Calculated properties

crystal & method & trap depth of the first electron [eV] & optical detrapping energy of the first captured electron [eV] & E_binding [eV] \\
\hline
threefold vacancy beside two Sn in polar HfO2 at Δμ(O) = −3 eV & HSE & 3.24 & 4.75 & 0.471 \\